DFT results

## reaction Ru(cymene)(tmm)* → Ru(cyclo[C(CH(CH3)2)CHCHC(CH2)CHCH])(tmm)* + H* on Ru(0001) precovered with 5.0 O per nm², 1.59 nm² cell, cymene: p-cymene, tmm: trimethylenemethane
RPBE//rev-vdW-DF2 results
change in transition-state energy from the clean surface, with both energies relative to the gas: 0.54 eV

## reaction Si2H6* + Cl* → SiH3SiH2* + HCl* on Si-terminated NiSi2(111) precovered with 8.7 Cl per nm², in-plane cell area 1.15 nm²
rev-vdW-DF2 results
remark: this method missed its lab check on clean surfaces' barriers; the barrier may be too high, as the path starts above the reactants' lowest state; the surface itself rearranges; the layer rearranges into a higher form than its reference, and a lower one may exist; a lower path, on which other bonds change too, may exist
change in transition-state energy from the clean surface, with both energies relative to the gas: 2.58 eV

## (CH3)2NNH2* dissociation into N(CH3)2* and NH2* on Ir(111) with 2.9 preadsorbed CH2CHCH2 per nm², in-plane cell area 1.03 nm²
RPBE//rev-vdW-DF2 results
remark: the layer rearranges into a higher form than its reference, and a lower one may exist
change in transition-state energy from the clean surface, with both energies relative to the gas: 1.54 eV

## reaction of adsorbed NH3 with adsorbed F to give adsorbed NH2 and adsorbed HF on Mo(321) pre-covered with 10.8 F atoms per nm², in-plane cell area 1.11 nm²
optB88-vdW//rev-vdW-DF2 results
remark: the same calculation in rev-vdW-DF2 missed its lab check on clean surfaces' barriers; it binds differently on the clean surface
change in transition-state energy from the clean surface, with both energies relative to the gas: 1.36 eV

## splitting of surface-bound AlH(CH3)2 into adsorbed Al(CH3)2 and one hydrogen adatom on the aluminum-terminated (110) face of Al3Ti precovered with 15.0 fluorine atoms per square nanometer, in-plane cell area 1.4 nm²
rev-vdW-DF2 results
remark: this method missed its lab check on clean surfaces' barriers; the layer has a lower arrangement that the search missed; the saddle has no imaginary mode on a rigid slab; the surface itself rearranges; may include a further rebuilding of the surface; it binds differently on the clean surface
change in transition-state energy from the clean surface, with both energies relative to the gas: 0.34 eV

## H transfer to the surface (SiH3Cl* → SiH2Cl* + H*) on the Si-terminated (112) slab of tetragonal MoSi2 with a preadsorbed I layer of 5.6 atoms nm⁻², in-plane cell area 1.24 nm²
r2SCAN+rVV10//rev-vdW-DF2 results
remark: the same calculation in rev-vdW-DF2 missed its lab check on clean surfaces' barriers; the surface itself rearranges; the layer rearranges into a higher form than its reference, and a lower one may exist; the search may have missed a lower arrangement of the layer; it binds differently on the clean surface
change in transition-state energy from the clean surface, with both energies relative to the gas: 0.92 eV

## reaction Ru(C6H6)(chd)* → Ru(cyclo[CCHCHCHCHCH])(chd)* + H* on Al-terminated RuAl(100) precovered with 16.1 H per nm², 1.61 nm² cell, chd: 1,3-cyclohexadiene
RPBE//rev-vdW-DF2 results
remark: the barrier may be too high, as the path starts above the reactants' lowest state; it binds differently on the clean surface
change in transition-state energy from the clean surface, with both energies relative to the gas: -0.20 eV

## reaction MoOCl4* + H* → MoOCl3* + HCl* on Si-terminated Mo3Si(110) precovered with 14.8 H per nm², in-plane cell area 1.35 nm²
optB88-vdW//rev-vdW-DF2 results
remark: the same calculation in rev-vdW-DF2 missed its lab check on clean surfaces' barriers; the barrier may be too high, as the path starts above the reactants' lowest state; the layer rearranges into a higher form than its reference, and a lower one may exist; the clean surface's value is doubtful; the barrier may be too low, as DFT didn't follow the whole path
change in transition-state energy from the clean surface, with both energies relative to the gas: 1.47 eV

## reaction Al(dmap)(CH3)2* → Al(dmap)(CH3)* + CH3* on Al-terminated θ-CuAl2(001) precovered with 3.3 dmap per nm², 1.83 nm² cell, dmap: 1-dimethylamino-2-propoxide
RPBE//rev-vdW-DF2 results
remark: the surface itself rearranges; the layer rearranges into a higher form than its reference, and a lower one may exist; it binds differently on the clean surface; the clean surface's cell may differ in width
change in transition-state energy from the clean surface, with both energies relative to the gas: 3.70 eV

## reaction Rh(MeCp)(chd)* → Rh(MeCp)* + chd* on Rh(211) precovered with 11.2 H per nm², 1.78 nm² cell, chd: 1,3-cyclohexadiene
r2SCAN+rVV10//rev-vdW-DF2 results
remark: the same calculation in rev-vdW-DF2 missed its lab check on clean surfaces' barriers; DFT didn't follow the whole path; an earlier saddle may be higher; the slab's lower magnetic state isn't used; the clean surface's value is doubtful; it binds differently on the clean surface
change in transition-state energy from the clean surface, with both energies relative to the gas: 1.44 eV

## SiH3N(CH3)2* → N(CH3)2* + SiH3* on MnP-type RhSi(011) (axes b < a < c), Si termination, 12.6 Si per nm² precoverage, in-plane cell area 1.58 nm²
r2SCAN+rVV10//rev-vdW-DF2 results
remark: the same calculation in rev-vdW-DF2 missed its lab check on clean surfaces' barriers; the surface itself rearranges; the search may have missed a lower arrangement of the layer; DFT didn't follow the whole path; it binds differently on the clean surface
change in transition-state energy from the clean surface, with both energies relative to the gas: 0.72 eV

## the reaction Si2H6* → SiH3SiH2* + H* on Si-terminated TaSi2(10-12) precovered with 7.9 Br per nm², 1.53 nm² cell
RPBE//rev-vdW-DF2 results
remark: the layer has a lower arrangement that the search missed; the saddle has no imaginary mode on a rigid slab; the surface itself rearranges; the layer rearranges into a higher form than its reference, and a lower one may exist; may include a further rebuilding of the surface; DFT didn't follow the whole path; it binds differently on the clean surface; the clean surface's value is doubtful
change in transition-state energy from the clean surface, with both energies relative to the gas: 2.42 eV